Computed values

Q: What does harmonic transition-state theory on rev-vdW-DF2 give for the dissociation step *CHC(O)CCO → *CHC(C)O + *CO on the (100) facet of Ir (remark: this method missed its lab check on barriers)?
A: The log10 k_fwd (s⁻¹) at 200 °C is 9.1, the log10 k_fwd (s⁻¹) at 300 °C is 9.9, the log10 k_fwd (s⁻¹) at 400 °C is 10.4 and the log10 of the reverse rate constant in s⁻¹ at 300 °C, per site at unit coverages is 2.2.

Q: What does harmonic transition-state theory on rev-vdW-DF2 give for the reaction Ni(EtCp)* → Ni(cyclo[C(CHCH3)CHCHCHCH])* + H* on Ni/Si-terminated NiSi(010) (axes b < a < c) (remark: this method missed its lab check on barriers; the barrier may be too low, as DFT didn't follow the whole path)?
A: The log10 k_fwd (s⁻¹) at 200 °C is 7.5, the log10 k_fwd (s⁻¹) at 300 °C is 8.5 and the log10 k_fwd (s⁻¹) at 400 °C is 9.2.

Q: What does harmonic transition-state theory on RPBE//rev-vdW-DF2 give for the reaction CH3OH* → CH2OH* + H* on Mo(321) precovered with 1.8 acac per nm² (1.67 nm² cell, acac: acetylacetonate) (remark: the layer has a lower arrangement that the search missed)?
A: The log10 k_fwd (s⁻¹) at 200 °C is 3.9, the log10 k_fwd (s⁻¹) at 300 °C is 5.4, the log10 k_fwd (s⁻¹) at 400 °C is 6.5 and the log10 of the reverse rate constant in s⁻¹ at 300 °C, per site at unit coverages is 4.6.

Task: estimate the harmonic transition-state theory on optB88-vdW//rev-vdW-DF2 result for the reaction of adsorbed H2O with adsorbed Br to form adsorbed HBr and adsorbed OH on the Si-terminated (110) facet of Mo5Si3 (remark: the same calculation in rev-vdW-DF2 missed its lab check on barriers; the path's real top is probably higher; only an estimate, as no saddle converged).
Answer: base-10 logarithm of the per-site forward rate constant in s⁻¹ at 200 °C and unit coverages 4.3, base-10 logarithm of the per-site forward rate constant in s⁻¹ at 300 °C and unit coverages 5.9, base-10 logarithm of the per-site forward rate constant in s⁻¹ at 400 °C and unit coverages 6.9 and log10 of the reverse rate constant in s⁻¹ at 300 °C, per site at unit coverages 12.5

Task: estimate the harmonic transition-state theory on RPBE//rev-vdW-DF2 result for the reaction SiHC(CH3)(NCH3)2* → SiC(CH3)(NCH3)2* + H* on Co(0001).
Answer: log10 k_fwd (s⁻¹) at 200 °C 12.4, log10 k_fwd (s⁻¹) at 300 °C 12.5, log10 k_fwd (s⁻¹) at 400 °C 12.6 and log10 of the reverse rate constant in s⁻¹ at 300 °C, per site at unit coverages 5.7

Task: estimate the harmonic transition-state theory on rev-vdW-DF2 result for cleavage of RuCl4* into RuCl3* + Cl* on a RuAl(100) slab terminated by Al and pre-covered by 2.8 CH3CH(CH2)CH3 per nm² (1.07 nm² of surface per periodic cell) (remark: this method missed its lab check on clean surfaces' barriers; the layer rearranges into a higher form than its reference, and a lower one may exist; may be too fast, as any rise to the separated fragments isn't counted).
Answer: log10 k_fwd (s⁻¹) at 200 °C 7.3, log10 k_fwd (s⁻¹) at 300 °C 8.3 and log10 k_fwd (s⁻¹) at 400 °C 9.0

Q: What does harmonic transition-state theory on RPBE//rev-vdW-DF2 give for the reaction ScCp2Cl* → ScCpCl* + (Cp)* on Sc/Si-terminated ScSi(010) (axes c < a < b) (remark: DFT didn't follow the whole path)?
A: The log10 k_fwd (s⁻¹) at 200 °C is 10.9, the log10 k_fwd (s⁻¹) at 300 °C is 11.4, the log10 k_fwd (s⁻¹) at 400 °C is 11.7, the log10 of the reverse rate constant in s⁻¹ at 300 °C, per site at unit coverages is 8.2 and the base-10 logarithm of the reactive sticking coefficient at 300 °C is -1.5.

Q: What does harmonic transition-state theory on optB88-vdW//rev-vdW-DF2 give for the reaction SiH3N(CH3)2* → N(CH3)2* + SiH3* on Si-terminated tetragonal WSi2(112) precovered with 4.0 N(CH3)2 per nm² (1.24 nm² of surface per periodic cell) (remark: the same calculation in rev-vdW-DF2 missed its lab check on clean surfaces' barriers; only an estimate, as no saddle converged; may be too fast, as any rise to the separated fragments isn't counted)?
A: The log10 k_fwd (s⁻¹) at 200 °C is -9.6, the log10 k_fwd (s⁻¹) at 300 °C is -6.2, the log10 k_fwd (s⁻¹) at 400 °C is -3.8 and the base-10 logarithm of the reaction probability per incident gas molecule at 300 °C, if not blocked by the layer is -18.3.